Computed values

Formula	Symmetry	Case	Theory	VBM depth below vacuum [eV]
HfW2O8	P-3m1	sheet, 3 layers	TASK	9.6
PtGeTe	Pca21	(010) surface, 18.9 Å film	hybrid DFT (HSE06)	5.2
GaBiO4	Cmmm	(010) surface, 10.1 Å film	HSE12	9.0
CdCa2O3	-	thin film exposing the (001) face, roughly 10 Å in thickness, a {110} face of the cubic parent, outermost calcium substituted with magnesium	HSEsol	5.4